clean Cu(111) surface, inhibitor layer of benzenethiol (bound by PhSH → C6H5S* + ½ H2), surface cell area 1.48 nm² | optB88-vdW//r2SCAN+rVV10 (remark: r2SCAN+rVV10 missed its lab check on layers' densities and losses; the full layer is bonded otherwise than a lone molecule) | reaction energy per additional molecule on increasing the coverage from 4.7 to 5.4 nm⁻² -0.78 eV | reaction energy per additional molecule on increasing the coverage from 5.4 to 6.1 nm⁻² 3.16 eV
clean W(110) surface, inhibitor layer of pyrrole (bound by pyrrole → C4H4N* + ½ H2), surface cell area 1.48 nm² | rev-vdW-DF2//r2SCAN+rVV10 (remark: r2SCAN+rVV10 missed its lab check on layers' densities and losses) | reaction energy per additional molecule on increasing the coverage from 0 to 0.7 nm⁻² -1.82 eV | reaction energy per additional molecule on increasing the coverage from 0.7 to 1.3 nm⁻² -1.82 eV | reaction energy per additional molecule on increasing the coverage from 1.3 to 2 nm⁻² -1.69 eV | reaction energy per additional molecule on increasing the coverage from 2 to 2.7 nm⁻² -1.64 eV | reaction energy per additional molecule on increasing the coverage from 2.7 to 3.4 nm⁻² -0.47 eV | reaction energy per additional molecule on increasing the coverage from 3.4 to 4 nm⁻² -0.50 eV
bare Mo(110), ordered monolayer of the phosphonic acid C11H25O4P (R-PO(OH)2 → RPO3H* + ½ H2, R = 11-hydroxyundecyl) | rev-vdW-DF2 (remark: not checked against measurements; a small difference, which magnifies errors) | grafting energy per additional molecule between grafting densities of 3.58 and 4.09 nm⁻² (negative = favourable) -4.7 eV | grafting energy per additional molecule between grafting densities of 4.09 and 4.77 nm⁻² (negative = favourable) -4.6 eV